First-principles data

crystal  case  method  remark  E_th (thermochemical, 0 K) [eV]
gas-phase dissociative electron attachment e⁻ + Zr(NCO)(NMe2)3 → Zr(NMe2)3 + NCO⁻  -  ωB97M-V//ωB97X-D3(BJ)  not checked against measurements  1.98
gas-phase dissociative electron attachment e⁻ + Mg(EtCp)(NH2) → Mg(NH2)⁻ + EtCp  -  PBE0-D3(BJ)//ωB97X-D3(BJ)  not checked against measurements  2.36
the gas-phase dissociative electron attachment e⁻ + Nb(O)HEt2 → NbHEt2 + O⁻  -  ωB97M-V//ωB97X-D3(BJ)  not checked against measurements; unsure, as CCSD(T) disagrees  6.17
gas-phase dissociative electron attachment e⁻ + SbCl2(OtBu) → SbCl2 + OtBu⁻  -  r²SCAN-D4//ωB97X-D3(BJ)  not checked against measurements  1.24
the gas-phase dissociative ionization e⁻ + Cu(acac)(NMe3) → Cu(NMe3) + acac⁺ (rearranged) + 2 e⁻  acac: acetylacetonato  B2GP-PLYP-D3(BJ)//ωB97X-D3(BJ)  not checked against measurements  12.59
the gas-phase dissociative ionization e⁻ + HfBr(NMe2) → HfBr + NMe2⁺ (rearranged) + 2 e⁻  -  ωB97M-V//ωB97X-D3(BJ)  not checked against measurements; the spin-orbit correction may lower a closed shell slightly too much  9.82
gas-phase dissociative ionization e⁻ + CoCp(CO)(NCMe) → Co(CO)(NCMe) + Cp⁺ + 2 e⁻  NCMe: acetonitrile  r²SCAN-D4//ωB97X-D3(BJ)  not checked against measurements; a ground state's spin is unsure  11.14
dissociative electron ionisation of an isolated WCl5(NiPr2) molecule into WCl4(NiPr2)⁺, atomic chlorine and 2 outgoing electrons  -  PBE0-D3(BJ)//ωB97X-D3(BJ)  not checked against measurements  9.32
gas-phase dissociative ionization e⁻ + CrCp(NH2) → CrCp⁺ + NH2 + 2 e⁻  -  r²SCAN-D4//ωB97X-D3(BJ)  not checked against measurements  10.01
dissociative electron ionisation of an isolated ReI5 molecule into ReI4⁺, atomic iodine and 2 outgoing electrons  -  CCSD(T)//ωB97X-D3(BJ)  not checked against measurements  8.68
gas-phase dissociative ionization e⁻ + ZrCp(NMe2) → Zr(NMe2)⁺ (rearranged) + Cp + 2 e⁻  -  CCSD(T)//ωB97X-D3(BJ)  not checked against measurements  10.28
gas-phase dissociative ionization e⁻ + IrCp(CO)(thf) → IrCp(thf) + CO⁺ + 2 e⁻  thf: tetrahydrofuran  PBE0-D3(BJ)//ωB97X-D3(BJ)  not checked against measurements; a ground state's spin is unsure  17.01
the gas-phase ion-pair formation e⁻ + TeMe(NEt2) → TeMe⁻ + NEt2⁺ (rearranged) + e⁻  -  r²SCAN-D4//ωB97X-D3(BJ)  not checked against measurements  5.08
the gas-phase dissociative electron attachment e⁻ + Ni(OH)(dmamp) → Ni(dmamp) + OH⁻  dmamp: 1-dimethylamino-2-methyl-2-propoxo  r²SCAN-D4//ωB97X-D3(BJ)  not checked against measurements  2.72
gas-phase dissociative electron attachment e⁻ + GeH3(OtBu) → GeH2(OtBu) + H⁻  -  CCSD(T)//ωB97X-D3(BJ)  not checked against measurements  2.82
gas-phase dissociative electron attachment e⁻ + TeMe(OtBu) → Te(OtBu) + CH3⁻  -  PBE0-D3(BJ)//ωB97X-D3(BJ)  not checked against measurements  2.29